Simulation summary

Calculations on W5Mo7 (No. 10) (+1% (001) biaxial strain) with r2SCAN yield a ΔE vs. the undeformed cell of 4.514 meV atom⁻¹ and a direction-averaged in-plane stress σ_ip (positive for tension) of 4.934 GPa.

With OFR2, we obtain for Ge6Si5C5 (No. 8) (at 4 GPa) an average DOS within approximately ±0.4 eV of the Fermi level of 0.218 states/eV per atom.

With PBEsol, we obtain for NaAg3HfTe4 (No. 215) a harmonic average of the effective mass of holes over crystal directions of 0.462 m_0.

Calculations on Sn3HfO8 (C222) with BLYP (remark: doubtful) yield a harmonic average of the effective mass of holes over crystal directions of 2.963 m_0.

Calculations on Mo3Rh4Co (No. 35) with PBEsol yield a cell volume per atom of 13.8 Å³/atom.

With DD-RSH-CAM, we obtain for LaCuS2 (P63/mmc) an onset of the high-absorption region (α ≥ 10/μm) of 4.474 eV, a reflectance R at λ = 589 nm of 13.12 %, a RI at 589 nm of 2.136, an imaginary part of the refractive index at 589 nm of 0.000, a RI at 193 nm of 2.538 and an imaginary part of the refractive index at 193 nm of 0.900.

With optB86b-vdW, we obtain for chalcopyrite MgSiAs2 (I-42d) (-4.5% biaxial strain in the (100) plane) a median energy of optical transitions of 3.982 eV, a ΔE vs. the undeformed cell of 28.28 meV atom⁻¹ and a direction-averaged in-plane stress σ_ip (positive for tension) of -4.418 GPa.

With HSE06, we obtain for LaCuO3 (Pm-3m) (at 4 GPa) a calculated bandgap energy of 0.00 eV.

Calculations on Li2TeS4 (No. 121) with optPBE-vdW (remark: doubtful) yield a harmonic average of the effective mass of holes over crystal directions of 0.721 m_0.

Calculations on Ca3NiN3 (No. 63) with PBEsol yield a calculated bandgap energy of 0.00 eV.

With PBEsol, we obtain for ordered K0.5Na0.5AlGe (No. 99) a bulk modulus B_0 of 28 GPa.

Calculations on K2CdSnI6 (No. 146) with AM05 (remark: without LO-TO splitting) yield a top zone-centre optical mode of 113 cm^-1.